Calculated properties

Formula  Symmetry  System  Functional  Remark  Result
tetragonal Cs<sub>2</sub>RhF<sub>4</sub>Cl<sub>2</sub>  I4/mmm  -  r²SCAN  -  lattice constant a 7.018 Å; lattice constant c 8.476 Å
hexagonal Nb<sub>3</sub>V<sub>2</sub>N<sub>5</sub>  P-6m2  neutral Vac<sub>Nb</sub> (site 1 of 2), 40-atom host supercell, chemical potentials taken from the elemental phases  PET-OMat-S (machine-learned potential)  -  formation energy 3.1 eV
rhombohedral Mg<sub>4</sub>Pt<sub>2</sub>PdAg  R-3m  (11-20) surface, 4.5-Å-thick slab  r²SCAN  doubtful  density of states within about 0.2 eV of the Fermi level 0.355 states/eV per atom
MgRh3In2  P4/mmm  Pb substituting for In, 1 in 8  r²SCAN  doubtful: the average over energy may be far from the value at the Fermi level itself, and can even change the other way  density of states within about 0.4 eV of the Fermi level 0.283 states/eV per atom
monoclinic manganese carbonate  P2/c  neutral V<sub>C</sub>, simulation box of 40 atoms  PBEsol+DMFT  not the ground state  largest lasting moment of a d shell in the paramagnet 4.874 μB; largest instantaneous moment of a d shell 4.887 μB
RhSbS<sub>3</sub>  -  Ni<sub>Rh</sub> in a sheet, 1 of 8 replaced  r²SCAN  -  lattice constant a 3.640 Å; lattice constant b 6.373 Å; height between the outermost atoms 6.083 Å; mean distance from the doped site to its 6 nearest neighbours 2.471 Å; change in area per atom 0.008 %
SrCuAs  P-6m2  -  HSE  -  computed band gap 0.0 eV
orthorhombic Sc<sub>5</sub>TiRu<sub>6</sub>  Cmmm  -  GGA-PBEsol  -  density of states within about 0.4 eV of the Fermi level 0.822 states/eV per atom
rhombohedral Ta<sub>2</sub>W<sub>3</sub>Mo<sub>2</sub>  R-3m  -  PET-OMat-S (machine-learned potential)  -  bulk modulus 253 GPa
tetragonal LaAgGa<sub>2</sub>Al  I-4m2  (100) surface, 4.3-Å-thick slab  r²SCAN  -  surface energy 1.2 J/m2
V2WSi6  C222  -  r²SCAN  -  lattice constant a 4.580 Å; lattice constant b 7.906 Å; lattice constant c 6.367 Å; density 6.542 g/cm³; mean distance to the nearest neighbour 2.475 Å; shortest distance between two atoms 2.441 Å
tetragonal PtAg<sub>3</sub>Zn<sub>4</sub>  P4/mmm  (110) surface, 10.2-Å-thick slab  optPBE-vdW  -  work function 4.7 eV